r2SCAN+SOC predicts that CuInTiS4 [Imma] (remark: The undoped crystal's own electrons and holes change the coefficient by 10 μV/K or more up to 10¹⁹ per cm³ at 300 K, up to 10²⁰ at 600 K and up to 10²¹ at 900 K, and the second set's often at heavier doping and lower temperature too. Those values hang on the gap, and on giving electrons and holes the same relaxation time. r2SCAN can close a real gap. HSE06 gives these bands a gap of 0.58 eV) has a n_i(300 K) of 5.5e+18 per cm³, a n_i(600 K) of 3.4e+19 per cm³ and a n_i(900 K) of 1.1e+20 per cm³.